crystal & symmetry & system & functional & enthalpy of formation [eV/atom] \\
\hline
Sb2S1.125Se1.875 & Pnma & random alloy & r2SCAN+rVV10 & -0.29 \\
NiPt$_{1-x}$Fe$_{x}$ (x = 0.5) & P4/mmm, no. 123 & random alloy & DFT-r2SCAN & -0.15 \\
ZrCoIrIn & F-43m & - & DFT-r2SCAN & -0.56 \\
MgSi0.5Ge0.5N2 & Pna21 & random alloy & DFT-r2SCAN & -1.04 \\